DFT results

hybrid DFT (HSE06) run on alpha-tellurium dioxide, tin substitutional on tellurium (Sn_Te) (remark: further charges may be stable) finished: luminescence band width at room temperature for capture of a hole by the defect with charge -1 = 0.66 eV
r²SCAN+rVV10 with HSE06 band edges run on Y2Se3 (Fddd), manganese atom occupying an yttrium lattice site, 16g site at (0.12, 0.12, 0.04) finished: emission FWHM at room temperature for electron capture in charge state 0 = 0.38 eV
r²SCAN+rVV10 with HSE06 band edges run on lanthanum copper gallium selenide (La₂CuGaSe₅) (Cmc2₁, no. 36), nitrogen substitutional on selenium (N_Se), site 4a at 0 0.29 0.03 finished: emission FWHM at room temperature for electron capture in charge state 0 = 0.35 eV
r²SCAN with HSE06 band edges run on indium tin oxide (In₂SnO₅) (Cmcm, no. 63), nitrogen substitutional on oxygen (N_O), site 4c at 0 0.75 0.25 finished: luminescence band width at room temperature for capture of a hole by the defect with charge -1 = 0.48 eV
r²SCAN with HSE06 band edges run on Cu₂CdGeSe₃S (Cm, no. 8), antimony substitutional on germanium (Sb_Ge) finished: luminescence band width at room temperature for capture of a hole by the defect with charge 0 = 0.23 eV
r²SCAN with HSE06 band edges run on MgSiP2 (Pna21), Mg vacancy (remark: further charges may be stable) finished: emission FWHM at room temperature for electron capture in charge state -1 = 0.29 eV
r²SCAN with HSE06 band edges run on barium strontium fluoride (BaSr₂F₆) (I4/mmm, no. 139), vacancy on the fluorine sublattice (V_F), site 4d at 0 0.5 0.25 (remark: further charges may be stable) finished: luminescence band width at room temperature for capture of a hole by the defect with charge 0 = 0.73 eV
r²SCAN with HSE06 band edges run on alpha-Ga₄GeO₈ (C2/m, no. 12), gallium-on-germanium antisite (Ga_Ge) (remark: further charges may be stable) finished: emission FWHM at room temperature for electron capture in charge state 0 = 0.67 eV
r²SCAN with HSE06 band edges run on monoclinic barium magnesium disilicate, vacancy on the barium sublattice (V_Ba) (remark: further charges may be stable) finished: emission FWHM at room temperature for electron capture in charge state -1 = 0.76 eV
r²SCAN with HSE06 band edges run on magnesium scandium gallium oxide (MgScGaO₄) (Imma, no. 74), zirconium substitutional on scandium (Zr_Sc) (remark: further charges may be stable) finished: luminescence band width at room temperature for capture of a hole by the defect with charge 0 = 0.62 eV
r²SCAN with HSE06 band edges run on Mg2NF (I41/amd), Mg vacancy finished: emission FWHM at room temperature for electron capture in charge state -1 = 0.64 eV
r²SCAN+rVV10 with HSE06 band edges run on Sr₆SeS₅ (C2/m, no. 12), sulfur self-interstitial (Sᵢ) finished: luminescence band width at room temperature for capture of a hole by the defect with charge -2 = 0.56 eV
r²SCAN with HSE06 band edges run on BaSi(PO4)2 (C2/m), Si vacancy (remark: further charges may be stable) finished: emission FWHM at room temperature for electron capture in charge state -3 = 0.94 eV
r²SCAN with HSE06 band edges run on Ag2BeGeSe4 (I-4), Ge on Se's site finished: luminescence band width at room temperature for capture of a hole by the defect with charge -1 = 0.21 eV
r²SCAN with HSE06 band edges run on yttrium scandium oxide (YSc₃O₆) (P2₁/m, no. 11), magnesium substitutional on scandium (Mg_Sc), site 2e at 0.45 0.25 0.33 finished: emission FWHM at room temperature for electron capture in charge state 0 = 0.68 eV
r²SCAN with HSE06 band edges run on wurtzite aluminum arsenide, silicon substitutional on aluminum (Si_Al) finished: luminescence band width at room temperature for capture of a hole by the defect with charge 0 = 0.22 eV
r²SCAN with HSE06 band edges run on Bi4V2O11 (P-1), Pb on Bi's site, site 2i at 0.26 0.09 0.35 finished: emission FWHM at room temperature for electron capture in charge state 0 = 0.60 eV
r²SCAN with HSE06 band edges run on RbYO2 (R-3m), Cr on Y's site finished: emission FWHM at room temperature for electron capture in charge state +1 = 0.68 eV
r²SCAN with HSE06 band edges run on BiMg₂O₂(PO₄) (Pnma, no. 62), holmium substitutional on bismuth (Ho_Bi) finished: emission FWHM at room temperature for electron capture in charge state +1 = 0.64 eV
r²SCAN+rVV10 with HSE06 band edges run on ordered Mg₀.₅Zn₀.₅Se (Pmn2₁, no. 31), lithium substitutional on zinc (Li_Zn) (remark: further charges may be stable) finished: emission FWHM at room temperature for electron capture in charge state 0 = 0.40 eV
r²SCAN with HSE06 band edges run on okayamalite (Ca₂SiB₂O₇), nitrogen substitutional on oxygen (N_O), site 8f at 0.08 0.18 0.81 finished: emission FWHM at room temperature for electron capture in charge state 0 = 0.86 eV
r²SCAN+rVV10 with HSE06 band edges run on h-boron nitride (P6₃/mmc, no. 194), phosphorus interstitial (Pᵢ) finished: luminescence band width at room temperature for capture of a hole by the defect with charge -1 = 0.62 eV
r²SCAN+rVV10 with HSE06 band edges run on K₅AgO₂S (P4/mmm, no. 123), strontium substitutional on silver (Sr_Ag) finished: luminescence band width at room temperature for capture of a hole by the defect with charge 0 = 0.39 eV
r²SCAN with HSE06 band edges run on cubic dysprosium oxide, indium atom occupying a dysprosium lattice site, 8a position with (x, y, z) = (0, 0, 0) finished: luminescence band width at room temperature for capture of a hole by the defect with charge -2 = 0.68 eV